Simulation summary

| Compound | Space group | Case | Theory | Closest fluorine–tantalum distance, charge state -1 [angstrom] |
|---|---|---|---|---|
| Aurivillius-phase SrBi2Ta2O9 | Cmc21 | interstitial F | r2SCAN | 2.11 |